According to LDA (VWN), HfZrTiSe₆ [P312] (at 2 GPa) has a N(E) within ~0.2 eV of EF of 0.206 states/eV per atom. According to WC, V4CrFe [P4/mmm] (-1% biaxial strain in the (001) plane) has a N(E) within ~0.2 eV of EF of 0.672 states/eV per atom. According to r²SCAN, Y₂Ni₂Ga [Immm] (-1.5% biaxial strain in the (001) plane) has a N(E) within ~0.2 eV of EF of 0.648 states/eV per atom, an E_strained − E_unstrained of 3.480 meV/atom and a mean biaxial stress (tension positive) of -2.141 GPa. At the PBEsol level, TaTiW₆ [P4/mmm] (remark: doubtful) shows a N(E) within ~0.2 eV of EF of 0.545 states/eV per atom. According to vdW-DF-cx, Mn₃Ga [Fm3̄m] (remark: not the ground state) has a N(E) within ~0.2 eV of EF of 1.072 states/eV per atom, a mean magnitude of the group velocity on the Fermi surface of 1.915 10⁵ m/s, an electron spin polarization in an energy window around EF of 43.75 % and a largest on-site spin moment of 3.047 μB. In the lab, Mn3Ga (D0_22, I4/mmm) shows an ordered moment of 3.29 μB (for Mn, 2b site, total magnitude, tilted 21 deg from c-axis, neutron diffraction). At the LDA level, SrSi2 [P4/nmm] shows a N(E) within ~0.2 eV of EF of 0.599 states/eV per atom. At the mBEEF level, ScPtPdIn [F4̄3m] (-2.4% biaxial strain in the (111) plane) shows a N(E) within ~0.2 eV of EF of 0.433 states/eV per atom, a mean magnitude of the group velocity on the Fermi surface of 7.150 10⁵ m/s, an E_strained − E_unstrained of 17.00 meV/atom and a mean biaxial stress (tension positive) of -6.556 GPa. According to PBEsol, PbTiSe3 [P4mm] has a N(E) within ~0.2 eV of EF of 0.144 states/eV per atom. According to r²SCAN, MoZn2Al [P4/mmm] has a N(E) within ~0.2 eV of EF of 0.551 states/eV per atom and a mean magnitude of the group velocity on the Fermi surface of 3.792 10⁵ m/s. At the HSE06 level, TiTaAl [P6₃/mmc] shows a N(E) within ~0.2 eV of EF of 0.238 states/eV per atom. According to WC, LaRh₂AsP [I4mm] has a N(E) within ~0.2 eV of EF of 0.789 states/eV per atom. According to r²SCAN, Al₃B₂P₃Sb₂ [R3m] has a N(E) within ~0.2 eV of EF of 0.113 states/eV per atom.